| Crystal | Symmetry | System | Functional | Remark | Result | observed |
|---|---|---|---|---|---|---|
| orthorhombic ordered HgSe0.75S0.25 | #38 | under uniaxial strain of -1.5% in the [010] direction | MACE-MPA-0 (machine-learned potential) | - | volume 31.5 Å³/atom | - |
| orthorhombic lead oxide Pb3O4 | #55 | ε_biax = +1.5% in the (100) plane, all other strains zero | LDA | - | energy relative to the unstrained cell 3.462 meV/atom; mean in-plane stress, positive in tension 2.512 GPa | - |
| monoclinic TaNbPt2Pd8 intermetallic | #12 | uniaxially strained by +4.5% along [100], zero transverse strain | mBEEF | - | density of states within about 0.4 eV of the Fermi level 0.634 states/eV per atom | - |
| orthorhombic GaAl3P3Sb | #38 | in the unit cell of GaAl3P3As | r2SCAN | - | calculated smallest direct gap 0.677 eV | - |
| In4AlAsBi4 | R3m | - | r2SCAN | - | calculated band gap 0.00 eV | - |
| trigonal CaAs2O6 | #162 | - | PET-OMat-S (machine-learned potential) | - | mean lattice thermal conductivity at 300 K 12.31 W/(m K); lattice thermal conductivity across the c axis at 300 K 15.70 W/(m K); lattice thermal conductivity along the c axis at 300 K 5.543 W/(m K); mean lattice thermal conductivity at 300 K with a single isotope of each element 12.39 W/(m K) | - |
| orthorhombic IrRh2Al4 intermetallic | #65 | - | mBEEF | - | volume 14.5 Å³/atom | - |
| trigonal SrBePH | #156 | - | r2SCAN | - | mean electron mass 0.59 m_e | - |
| B1 MgTe | - | - | QSGW | - | calculated band gap 1.65 eV | MgTe (phase not stated): band gap 3.49 eV |
| monoclinic titanium tin selenide TiSn3Se8 | #10 | under uniaxial strain of +1.2% in the [100] direction | r2SCAN+D3(BJ) | - | lattice constant a 6.665 Å; lattice constant b 3.753 Å; lattice constant c 12.17 Å; density 5.649 g/cm³; mean distance to the nearest neighbour 2.655 Å; shortest distance from Se to its first shell of neighbours 2.589 Å | - |
| tetragonal gold lead bismuth antimonide Au2Pb2BiSb | #115 | - | PBEsol | doubtful | density of states within about 0.4 eV of the Fermi level 0.346 states/eV per atom | - |
| tetragonal magnesium thallium selenide MgTl2Se4 | #111 | - | PBEsol | without LO-TO splitting | top optical phonon 291 cm-1 | - |
| hexagonal Zr4AlAsN2 | #187 | - | PBEsol | - | bulk modulus 160 GPa | - |
| orthorhombic RuCo5 intermetallic | #65 | - | MACE-MPA-0 (machine-learned potential) | - | lowest optical phonon at the zone centre (negative if imaginary) 136.0 cm⁻¹ | - |
| gamma''-NbNi3 | - | - | vdW-DF-cx | - | lowest optical phonon at the zone centre (negative if imaginary) 157.4 cm⁻¹ | - |
| trigonal HfSnS2Te2 | #164 | - | LDA | without LO-TO splitting | top optical phonon 322 cm-1 | - |